Calculated properties

r2SCAN molecular dynamics predicts that one impact of a neutral 50 eV Xe atom on Si(100)-(2×1), with one Cl on each dimer atom (incident along the normal, aimed at a point 0.1 Å from the highest Si atom, on a line that passes 0.75 Å from Cl 1.9 Å above the top and 0.10 Å from Si at the top, slab at 0 K, depths below the host's highest atom, negative above it) (remark: one trajectory, not a mean) has a depth of the incident particle at 1.3 fs of -5.88 Å, a depth of the incident particle at 8.9 fs of -5.23 Å, a depth of the incident particle at 16.5 fs of -4.58 Å, a depth of the incident particle at 24.2 fs of -3.93 Å, a depth of the incident particle at 32.7 fs of -3.29 Å and a depth of the incident particle at 43.6 fs of -2.63 Å.